Calculated properties

Within HSE06, sulfur at the oxygen position in monoclinic HfO2 (remark: S_O(+8) may not be converged; the host may rearrange around S_O(+6); S_O(+6) may not be converged) is found to have a transition level above valence band (+8/+6) of 0.42 eV and a transition level below conduction band (+8/+6) of 5.27 eV.